Calculated properties

## Ti4GaC2S (P-6m2)
DFT-PBEsol results
density of states within about 0.2 eV of the Fermi level: 0.287 states/eV per atom
shear modulus (Hill average): 130.8 GPa
Young's modulus (Hill average): 311.1 GPa
elastic constant C11: 342.7 GPa
elastic constant C12: 76.95 GPa
elastic constant C13: 87.20 GPa

## MgV2Ir3 (P4/mmm)
DFT-PBEsol results
volume: 14 Å³/atom

## Pt5Al (C2/m)
HISS results
density of states within about 0.2 eV of the Fermi level: 0.537 states/eV per atom

## Hf2VS6 (R-3), two-dimensional crystal, 2-layer stack
HSE06+D3(BJ) results
net magnetic moment: 0.1 μB/atom

## AgCu2PSe4 (I-42m), (100) surface, 8.6 Å film
DFT-r2SCAN results
ionization energy: 5.3 eV

## Cd7HgS7Se (Cm), neutral Cd vacancy (site 2 of 5), 32-atom cell
OFR2 results
remark: doubtful: the moment doesn't fit the electron count, so bands are partly filled on this k-mesh
net spin moment of the cell: 1.276 μB
largest spin moment on one atom: 0.217 μB

## CrSi2 (chromium disilicide) (Fddd), neutral Si-on-Cr antisite defect (Si_{Cr}), supercell size: 36 atoms, chemical potential limit: Si-rich
DFT-HSE06 results
remark: doubtful: it includes the strain energy of another functional's geometry
formation energy: 4.4 eV

## PdZn3(100) (I4/mmm), film 5.5 angstroms in thickness
r2SCAN+SOC results
remark: doubtful: it includes the strain energy of another functional's geometry
surface energy: 1.4 J/m2

## TaNbMoRh (F-43m), Au atom occupying a Rh lattice site (Au_{Rh}), 1/8 substitution
DFT (LDA) results
remark: doubtful: it includes the strain energy of another functional's geometry
substitution energy: 1.2 eV

## Pb4SnS4Se (Cm), neutral S vacancy (site 1 of 4), 30-atom cell, from the pure elements
DFT-PBEsol results
formation energy: 2.1 eV

## TiIrAu, slab cut parallel to the (100) plane, thickness ≈ 13 Å, indices referred to the ordered cell, Pt substituted for the outermost Au
DFT-r2SCAN results
calculated band gap: 0.0 eV

## WMoSe2Te2 (C2/m)
r2SCAN+D3(BJ) results
remark: doubtful
mean electron effective mass: 0.58 m_e

## hexagonal magnesium diboride(10-11), film 12.7 angstroms in thickness
DFT-r2SCAN results
mean distance to the nearest neighbour: 1.951 Å
distance between the film's outermost nuclei: 11.02 Å
shortest distance between two atoms: 1.623 Å

## Pd5HgP (P4/mmm), Zn atom occupying a Hg lattice site (Zn_{Hg}), 1/4 substitution
DFT-r2SCAN results
lattice constant a: 3.931 Å
lattice constant c: 6.991 Å
mean distance from the doped site to its 12 nearest neighbours: 2.800 Å
change in volume per atom: -1.427 %

## LaFeIrSi2(100) (I-4m2), film 12.2 angstroms in thickness
DFT-r2SCAN results
remark: doubtful
surface energy: 1.6 J/m2

## Nb4O5 (P42/nmc), (001) surface, 9.6 Å film
DFT-r2SCAN results
surface energy: 2.1 J/m2

## Mg6VCrO8 (P4/mmm), neutral Mg vacancy (Vac_{Mg}) (site 1 of 3), supercell of 32 atoms
DFT-r2SCAN results
density of states within about 0.4 eV of the Fermi level: 0.145 states/eV per atom
spin polarisation near the Fermi level: -44.84 %
net spin moment of the cell: 1.009 μB
largest spin moment on one atom: 2.821 μB

## NbZnGa(001) (P4/nmm), film 13.6 angstroms in thickness
DFT-PBEsol results
surface energy: 2.2 J/m2

## Cs2BrClF2 (I4mm), neutral Br vacancy (V_{Br}), 30-atom supercell, elemental reference states
optB86b-vdW results
remark: doubtful: it includes the strain energy of another functional's geometry
formation energy: 1.7 eV

## BaScAu (P4/nmm)
r2SCAN+SOC results
density of states within about 0.4 eV of the Fermi level: 1.187 states/eV per atom

## MgGeSbAs (I212121)
HSE12 results
volume: 28 Å³/atom

## IrO2 (iridium(IV) oxide) (Pa-3), Cd atom occupying an Ir lattice site (Cd_{Ir}), 1/16 substitution
BEEF-vdW results
remark: doubtful: the average over energy may be far from the value at the Fermi level itself, and can even change the other way
density of states within about 0.4 eV of the Fermi level: 0.620 states/eV per atom

## In4Al3P4As3 (Cm), Ge atom occupying a P lattice site (Ge_{P}) (site 3 of 4), 1/12 substitution
r2SCAN+rVV10 results
substitution energy: 1.9 eV

## Mn3Ga4 (R-3m), (10-11) surface, 3.5 Å film
DFT-PBEsol results
remark: doubtful
density of states within about 0.2 eV of the Fermi level: 0.603 states/eV per atom
spin polarisation near the Fermi level: -32.50 %